Within SevenNet-l3i5 (machine-learned potential), RuCo₂Ni (P4/mmm) is found to have a formation enthalpy of 0.12 eV per atom.
Niobium substituting for tantalum in TaSiC₂ (P4̄m2) (1 out of 8) was studied in DFT (PBEsol), where its substitution energy equals 0.18 eV.
TaIrSi (Pnma) was studied in optB88-vdW, where its density of states within about 0.4 eV of the Fermi energy equals 0.320 states/eV per atom.
Ti₃Cu₃O (Fd3̄m) was studied in DFT-LDA, where its density of states within about 0.4 eV of the Fermi energy equals 0.906 states/eV per atom.
Within DFT (PBEsol), a (010) film of Rb₂AgNbS₄ (about 14 Å thick, with oxygen in place of the outermost sulfur) is found to have a mean distance to the closest neighbouring atom of 2.426 Å, a thickness between the outermost atoms of 11.32 Å and a substituent–host nearest-neighbor distance in the film of 1.804 Å.
A neutral H interstitial in CsRbAuP (P21/m) (32-atom cell, from the pure elements) was studied in DFT (PBEsol), where its energy of formation equals 0.57 eV.
Within r²SCAN+rVV10, GeSbF₅ (P1) (remark: doubtful: two programs disagree under rev-vdW-DF2) is found to have a unit-cell edge length a of 5.579 Å.
Within r2SCAN meta-GGA, a (100)-oriented surface of Ca₂Pd₂Ag (Immm) (8.9 Å thick layer) is found to have a computed E_gap of 0.00 eV.
Within DFT (PBEsol), Si substituting for Ag (site 1 of 2) in 4H-Ag (P63/mmc) (1 in 36) is found to have a density of states within about 0.4 eV of the Fermi energy of 0.274 states/eV per atom.
TiW (Cmme) was studied in DFT-LDA, where its computed E_gap equals 0.00 eV.
Within r²SCAN+D3(BJ), D022 NbAl₃ is found to have a density of states within about 0.4 eV of the Fermi energy of 0.160 states/eV per atom.
Within HSE12s, SrTaF7 (P21/m) is found to have a computed minimum direct band gap of 8.584 eV.
Within r²SCAN+D4, cadmium substituting for lithium in Li₂O (Fm3̄m) (1 out of 32) is found to have a cell spin magnetic moment of 1 μB and a largest on-site spin moment of 0.126 μB.
Within optPBE-vdW, B substituting for N in Zr2ZnN (P63/mmc) (25% B) is found to have a density of states within about 0.4 eV of the Fermi energy of 0.664 states/eV per atom.
Within r2SCAN meta-GGA, a neutral nitrogen vacancy defect (site 1 of 4) in Mg₂SnSiN₄ (P2₁) (32-atom cell, μi = μi(pure element)) is found to have an energy of formation of 2.44 eV.
Yttrium substituting for titanium in anatase TiO₂ (I4₁/amd) (1 out of 18) was studied in DFT (PBEsol) (remark: doubtful: the cell isn't fully relaxed), where its cell spin magnetic moment equals 0.698 μB and its largest on-site spin moment equals 0.084 μB.
A (100)-oriented surface of SrCuPtGe₂ (I4̄m2) (12.9 Å thick layer) was studied in DFT (PBEsol), where its surface energy γ equals 0.98 J m-2.
Within TM, a (010)-oriented surface of TlCNS (Pbcm) (13.3 Å thick layer) is found to have an ionization potential of 5.67 eV.
A (0001)-oriented surface of Rh₃In₄ (R3̄m) (14.5 Å thick layer) was studied in MVS, where its E_vac − EF equals 4.24 eV.
Within DFT (PBEsol), Ag₄In₄Se₃S₅ (P1) (remark: doubtful: the gap is so narrow that the bands may be inverted) is found to have an electron effective mass m* of 0.05 mₑ.
Within rVV10, a sheet of InGeTe₃ (R3̄) (2 layers thick) is found to have an electron affinity of 4.91 eV.
Nitrogen substituting for oxygen (next to 2 Ti) in Sr₃ScTi₂O₉ (P3̄m1) (1 out of 18) was studied in DFT (PBEsol), where its substitution energy equals 4.80 eV.
Neutral interstitial indium in Cr₄InGeC₂ (P6̄m2) (32-atom cell, μi = μi(pure element)) was studied in r2SCAN meta-GGA (remark: doubtful), where its energy of formation equals 5.55 eV.
CsUAuTe3 (Cmcm) was studied in TM, where its magnetic moment equals 0.33 μB/atom.